[r2SCAN] orthorhombic perovskite SrNbO3, (100)-oriented surface: E_surf = 1.46 J/m²
[r2SCAN] Au1 Cu1 Ga2 Te4 [#82], temperature: 300: c-axis κ_lat at 300 K from first-principles Boltzmann transport (r²SCAN) = 1.39 W/mK
[r2SCAN] In1 K3 Pt1 [#164]: enthalpy of formation = -0.21 eV per atom
[r2SCAN+rVV10] BiGeC2NH8S4 [#4]: cell volume per atom = 13.7 Å3/atom
[r2SCAN] Ga1 Li1 N1 [#164]: incompressibility = 111 GPa
[a thermal average over PBEsol's bands (fitted to HSE06's)] ilmenite-type CaSnO3, carriers: electrons: conduction-band conductivity mass m*_σ based on HSE06 band energies = 0.395 mₑ
[phonons alone in r2SCAN, at 300 K] Cu1 Ge1 H2 Tb1 [#194]: electron MFP at 300 K from r²SCAN = 44.4 nm
[r2SCAN] Ga2 Ni1 [#63]: mass per unit volume = 7.55 g/cc, formation energy with respect to competing phases = 128 meV per atom, cohesive energy (E_coh) = 3.68 eV per atom, density of states at the Fermi level = 0.35 per eV per atom
[r2SCAN] K8TaMo7O24 [Pm-3m]: plasma energy (minimum over polarisation directions) = 4.55 eV, intermediate-to-maximum principal plasma frequency ratio = 1, α_sol (flat surface) = 42 %, daylight transmittance at a film thickness of 10 nm = 97 %, LSPR quality factor −ε′/ε″ (λ = 633 nm) = 1.42, power reflection coefficient at 633 nm = 54 %
[r2SCAN+rVV10] O1 Se1 Ti1 [#87], temperature: 300 (remark: without scattering by electrons; metallic, and in good metals electrons carry most of the heat; the lattice part leaves out scattering by electrons, so may be too high): r2SCAN-BTE phonon thermal conductivity at 300 K, maximised over all directions = 5.07 W/mK, average lattice thermal conductivity κ_L at 300 K without isotope scattering (Boltzmann transport equation, r2SCAN) = 3.07 W/mK, lattice contribution to the thermal conductivity along a at 300 K (Boltzmann transport, r2SCAN functional) = 2.04 W/mK, lattice thermal cond. κ_latt ∥ b (T = 300 K, r2SCAN, Boltzmann eq.) = 2.04 W/mK, c-axis κ_lat at 300 K from first-principles Boltzmann transport (r²SCAN) = 5.07 W/mK
[r2SCAN] ZnS [P42/mnm]: mass per unit volume = 3.93 g/cc, formation energy with respect to competing phases = 51 meV per atom, cohesive energy (E_coh) = 3.14 eV per atom; vs expt.: ZnS (hexagonal, P63mc): density 4.09 g/cm³; ZnS (phase not stated): cohesive energy 147 kcal/mol
[r2SCAN] ReRu2GaGe4 [P-4n2], temperature: 300: r2SCAN-BTE phonon thermal conductivity at 300 K, maximised over all directions = 2.21 W/mK, average lattice thermal conductivity κ_L at 300 K without isotope scattering (Boltzmann transport equation, r2SCAN) = 2.02 W/mK, 4-phonon to total scattering rate ratio for heat-carrying modes (phonon BTE, r2SCAN, 300 K) = 13.9 %, phonon mean free path at 50% cumulative lattice thermal conductivity at 300 K (BTE, r2SCAN) = 21.8 nm, lattice contribution to the thermal conductivity along a at 300 K (Boltzmann transport, r2SCAN functional) = 2.21 W/mK, lattice thermal cond. κ_latt ∥ b (T = 300 K, r2SCAN, Boltzmann eq.) = 2.21 W/mK
[r2SCAN+U] Cu1 Mo1 O4 [#15] (remark: the magnetic order is undecided): FM stabilisation energy against the most favourable competing order = 0.0 meV per magnetic atom
[r2SCAN] NaBaBr3 [Cmcm], (130) surface: E_surf = 0.21 J/m²
[r2SCAN] Co1 H1 Si1 Sr1 [#129]: calculated band-gap energy = 0.00 eV
[r2SCAN, for one domain at 0 K] B2 Ga1 Li1 O5 [#46]: unsigned longitudinal piezoelectric modulus d in the c direction = 1.8 pC/N
[AMSET without the carriers' screening of phonons (r2SCAN's bands fitted to HSE06's, with spin-orbit coupling)] Cu1 In1 Mg1 Te3 [#8]: hole mobility at 600 K (AMSET) = 33 cm² V⁻¹ s⁻¹, AMSET power factor S²σ at optimal hole doping at 600 K = 17.4 μW/(cm K²), thermoelectric power from AMSET for 10¹⁹ holes/cm³ at 600 K = 376 uV/K, p-type zT_max at 600 K for an assumed κ_lat = 0.59, hole mobility μ_h at 600 K along the second-highest-mobility axis (AMSET) = 29 cm² V⁻¹ s⁻¹, intrinsic hole–polar-phonon scattering rate at 600 K = 86.2 per ps
[r2SCAN with the coupling to phonons] Al9 La1 Y2 [#166]: linear specific heat coefficient γ_el (r2SCAN, incl. any SOC correction) = 14.97 mJ/(mol K²)
[r2SCAN] Hf4O5N2 [I4cm], (211) surface (remark: may be polar): E_surf = 1.89 J/m²
[Meep, on r2SCAN with the gap of HSE06] Lu1 Pt2 Sb2 Sc1 [#115]: polarization extinction ratio (PER) of the wire grid at 365 nm = 39.6 dB, wire-grid polarizer transmittance at 365 nm = 63 %
[r2SCAN] O7 Se1 Te2 [#31]: rigidity modulus = 18 GPa, Young's modulus E = 45 GPa
[HSE06] dolomite-type BaSn(BO3)2: κ_L along a at 300 K (HSE06, BTE) = 5.53 W/mK, bb component of the lattice thermal conductivity tensor at 300 K (BTE with HSE06 force constants) = 5.53 W/mK, lattice part of the thermal conductivity parallel to c at 300 K (Boltzmann transport theory, HSE06 hybrid DFT) = 2.77 W/mK, phonon MFP at 50% of cumulative κ_L at 300 K from the HSE06 Boltzmann transport equation = 28.3 nm, directionally averaged lattice thermal conductivity κ_L of the isotopically pure crystal at 300 K from the HSE06 phonon BTE = 4.66 W/mK, 4ph share of the total scattering rate of heat-carrying phonons at 300 K (HSE06 phonon BTE) = 13.8 %; vs expt.: thermal conductivity 5.3 W/(m K) (dolomite type, ceramic), thermal conductivity 5.4 W/(m K) (low-temperature cofired ceramic)
[r2SCAN] CO2 phase V, temperature: 300: c-axis κ_lat at 300 K from first-principles Boltzmann transport (r²SCAN) = 132.45 W/mK
[HSE06] Be2 N4 Si1 W1 [#160]: calculated band-gap energy = 1.46 eV
[perturbation theory (r2SCAN)] As1 In1 Se1 Sn1 [#160], temperature: 300, bands: hse06, carriers: electrons, doping: 19: ε_∞ used in AMSET = 10.1
[Boltzmann equation in PET-MAD, on a structure that the potential relaxed and DFT didn't] Au2 Ga1 In1 Te4 [#23], temperature: 300: mean LTC at 300 K (phonon Boltzmann equation, machine-learned force field) = 1.07 W/mK, BTE-calculated κ_latt in the direction of easiest heat flow at 300 K (ML interatomic potential) = 1.60 W/mK, LTC in the most thermally resistive direction at 300 K from the phonon Boltzmann equation with MLIP force constants = 0.31 W/mK, ratio of largest to smallest principal lattice thermal conductivity at 300 K from the phonon Boltzmann equation with a machine-learnt potential = 5.19, average isotopically pure lattice thermal conductivity at 300 K (BTE, machine-learning potential) = 1.08 W/mK, average fractional linewidth Γ/ω at T = 300 K from the phonon BTE with an ML potential = 3.53 %
[r2SCAN+rVV10] CdSe2 [Pnnm]: enthalpy of formation = -0.43 eV per atom
[r2SCAN] Bi1 Nb1 [#129]: 300 K resistivity of 8-nm-wide square nanowires calculated with the r²SCAN functional = 53.6 μΩ-cm
[r2SCAN] Bi1 Pb1 Te2 [#166]: enthalpy of formation = -0.22 eV per atom
[r2SCAN] Ge3 O8 Sr2 [#147]: cell volume per atom = 14.4 Å3/atom
[r2SCAN] Li4IrGa2 [R-3m]: incompressibility = 49 GPa
[HSE06] Mg1 O4 Pd3 [#223]: enthalpy of formation = -0.96 eV per atom